First-principles data

Formula, Symmetry, Theory, Remark, Result, measured
BaRh2Ge2, I4/mmm, DFT-PBEsol, -, density 7.943 g/cc; ⟨d_NN⟩ 2.624 Å; a-axis length 4.171 Å; c lattice constant 11.74 Å; mean distance d_avg of the 4 nearest atoms from the Rh site 2.430 Å, -
Ga4In2SbP5, Cm, DFT-r2SCAN, -, density 4.673 g/cc; ⟨d_NN⟩ 2.421 Å; a-axis length 21.01 Å; lattice constant b 4.001 Å; c lattice constant 6.638 Å; β (conventional cell) 90.33 deg, -
In2CdMg9, P-3m1, DFT-r2SCAN, -, density 3.522 g/cc; ⟨d_NN⟩ 3.122 Å; a-axis length 6.259 Å; c lattice constant 7.794 Å; mean distance d_avg of the 12 nearest atoms from the Mg site 3.147 Å, -
Ga2AlMoSc2, C2/m, DFT-r2SCAN, -, density 5.532 g/cc; ⟨d_NN⟩ 2.783 Å; a-axis length 9.169 Å; lattice constant b 5.324 Å; c lattice constant 5.296 Å; β (conventional cell) 125.1 deg, -
Al2Cu2Te3S, C2, DFT-PBEsol, -, density 5.084 g/cc; ⟨d_NN⟩ 2.387 Å; a-axis length 12.86 Å; lattice constant b 5.796 Å; c lattice constant 5.818 Å; β (conventional cell) 116.1 deg, -
HgZn2Se3, I212121, DFT-r2SCAN, -, density 7.033 g/cc; ⟨d_NN⟩ 2.529 Å; a-axis length 4.128 Å; lattice constant b 6.965 Å; c lattice constant 18.66 Å; mean distance d_avg of the 4 nearest atoms from the Se site 2.570 Å, -
Hf2ZrS2Te3Se, Cm, r2SCAN+D3(BJ), -, density 6.578 g/cc; ⟨d_NN⟩ 2.679 Å; a-axis length 14.86 Å; lattice constant b 3.807 Å; c lattice constant 9.076 Å; β (conventional cell) 106.6 deg, -
Cd2Sn4SeTe5, P3m1, DFT-PBEsol, -, density 6.793 g/cc; ⟨d_NN⟩ 3.037 Å; a-axis length 4.369 Å; c lattice constant 20.95 Å; mean distance d_avg of the 6 nearest atoms from the Cd site 2.986 Å, -
Ru3Zn, P-6m2, DFT-r2SCAN, -, density 11.27 g/cc; ⟨d_NN⟩ 2.621 Å; a-axis length 2.711 Å; c lattice constant 8.534 Å; mean distance d_avg of the 12 nearest atoms from the Ru site 2.670 Å, -
Al2AuAgSe4, I-4, DFT-r2SCAN, -, density 5.740 g/cc; ⟨d_NN⟩ 2.460 Å; a-axis length 5.946 Å; c lattice constant 11.04 Å; Al–neighbour distance averaged over the 4 closest atoms 2.400 Å, -
TaNbS3Te, P3m1, rVV10, -, density 6.291 g/cc; ⟨d_NN⟩ 2.559 Å; a-axis length 3.459 Å; c lattice constant 12.68 Å; mean distance d_avg of the 3 nearest atoms from the Ta site 2.474 Å, -
NbFr2SeCl5, I4mm, DFT-HSE06, -, density 4.175 g/cc; ⟨d_NN⟩ 2.722 Å; a-axis length 7.623 Å; c lattice constant 10.89 Å; mean first-shell distance ⟨R⟩ for the Cl site 2.447 Å, -
GaZnBa, P4/nmm, DFT-PBEsol, -, density 5.793 g/cc; ⟨d_NN⟩ 2.876 Å; a-axis length 4.508 Å; c lattice constant 7.686 Å; mean distance d_avg of the 4 nearest atoms from the Zn site 2.637 Å, -
InMo, P21/m, DFT-r2SCAN, -, density 9.415 g/cc; ⟨d_NN⟩ 2.701 Å; a-axis length 2.996 Å; lattice constant b 4.331 Å; c lattice constant 5.864 Å; β (conventional cell) 102.2 deg, -
ZnPb3Se2Te2, R-3m, DFT-HSE06, -, density 7.889 g/cc; ⟨d_NN⟩ 3.033 Å; a-axis length 4.325 Å; c lattice constant 42.88 Å; mean distance d_avg of the 6 nearest atoms from the Zn site 2.830 Å, -
ZnPt2CaSr, Imm2, DFT-r2SCAN, -, density 8.749 g/cc; ⟨d_NN⟩ 2.793 Å; a-axis length 4.285 Å; lattice constant b 5.727 Å; c lattice constant 9.022 Å; mean distance d_avg of the 10 nearest atoms from the Pt site 2.958 Å, -
Ga4NiMn3Lu2, C222, DFT-PBEsol, not the ground state, density 8.889 g/cc; ⟨d_NN⟩ 2.528 Å; a-axis length 5.405 Å; lattice constant b 10.90 Å; c lattice constant 5.405 Å; mean distance d_avg of the 5 nearest atoms from the Ga site 2.432 Å, -
BSe, R3m, r2SCAN+rVV10, -, density 4.571 g/cc; ⟨d_NN⟩ 1.901 Å; a-axis length 3.239 Å; c lattice constant 21.54 Å; mean distance d_avg of the 3 nearest atoms from the Se site 2.092 Å, -
Rh2TiGe, I4/mmm, DFT-r2SCAN, -, density 9.623 g/cc; ⟨d_NN⟩ 2.673 Å; Ge–neighbour distance averaged over the 12 closest atoms 2.715 Å, -
SnKSe3, P-1, DFT-r2SCAN, -, density 4.069 g/cc; ⟨d_NN⟩ 2.680 Å; a-axis length 6.991 Å; lattice constant b 7.056 Å; c lattice constant 8.110 Å; mean Se NN distance 2.500 Å, -
NbTaLi2O6, P1, DFT-r2SCAN, -, density 5.188 g/cc; ⟨d_NN⟩ 1.952 Å; a-axis length 5.078 Å; lattice constant b 5.165 Å; c lattice constant 5.315 Å; Ta–neighbour distance averaged over the 6 closest atoms 1.992 Å, -
SbNbO4, I41/a, DFT-r2SCAN, -, density 6.080 g/cc; ⟨d_NN⟩ 1.960 Å; a-axis length 5.241 Å; c lattice constant 11.09 Å; Sb–neighbour distance averaged over the 8 closest atoms 2.386 Å, "SbNbO4 (stibiocolumbite, Pna21): density = 5.68 g/cm³"
Cd5S2Te3, I-4m2, DFT-r2SCAN, -, density 5.413 g/cc; ⟨d_NN⟩ 2.701 Å; a-axis length 4.482 Å; c lattice constant 30.82 Å; mean distance d_avg of the 4 nearest atoms from the Cd site 2.725 Å, -
SrMgCu2Ge2, P-3m1, DFT-r2SCAN, -, density 5.608 g/cc; ⟨d_NN⟩ 2.639 Å; a-axis length 4.235 Å; c lattice constant 7.327 Å; mean distance d_avg of the 3 nearest atoms from the Cu site 2.466 Å, -
GaAlZn3CdNa2S8, P1, DFT-PBEsol, -, density 3.384 g/cc; ⟨d_NN⟩ 2.340 Å; a-axis length 6.401 Å; lattice constant b 6.681 Å; c lattice constant 8.121 Å; mean distance d_avg of the 4 nearest atoms from the Na site 2.674 Å, -
AgRb3I4, Cmmm, DFT-r2SCAN, -, density 3.973 g/cc; ⟨d_NN⟩ 3.280 Å; a-axis length 9.969 Å; lattice constant b 14.05 Å; c lattice constant 5.204 Å; mean distance d_avg of the 6 nearest atoms from the Ag site 3.318 Å, -
Al4Pd2Au, Cmmm, DFT-r2SCAN, -, density 7.729 g/cc; ⟨d_NN⟩ 2.580 Å; a-axis length 6.204 Å; lattice constant b 8.525 Å; c lattice constant 4.206 Å; mean distance d_avg of the 12 nearest atoms from the Au site 2.781 Å, -
Ga3P2As, Imm2, DFT-PBEsol, -, density 4.581 g/cc; ⟨d_NN⟩ 2.367 Å; a-axis length 3.899 Å; lattice constant b 11.69 Å; c lattice constant 5.505 Å; mean distance d_avg of the 4 nearest atoms from the Ga site 2.386 Å, -
PtAuMoTa, Pmmm, DFT-r2SCAN, -, density 17.24 g/cc; ⟨d_NN⟩ 2.761 Å; a-axis length 3.852 Å; lattice constant b 3.957 Å; c lattice constant 4.227 Å; mean distance d_avg of the 12 nearest atoms from the Au site 2.839 Å, -
Ti2Ta2CN, Imm2, DFT-r2SCAN, -, density 9.997 g/cc; ⟨d_NN⟩ 2.074 Å; a-axis length 4.253 Å; lattice constant b 4.290 Å; c lattice constant 8.804 Å; mean distance d_avg of the 3 nearest atoms from the Ti site 2.112 Å, -
AgCuBr2Cl2, C2, rVV10, not the ground state, density 4.430 g/cc; ⟨d_NN⟩ 2.407 Å; a-axis length 13.50 Å; lattice constant b 7.256 Å; c lattice constant 7.207 Å; β (conventional cell) 121.3 deg, -
Au3AgCa8, P422, DFT-r2SCAN, -, density 4.728 g/cc; ⟨d_NN⟩ 3.142 Å; a-axis length 7.314 Å; c lattice constant 6.692 Å; mean distance d_avg of the 10 nearest atoms from the Au site 3.191 Å, -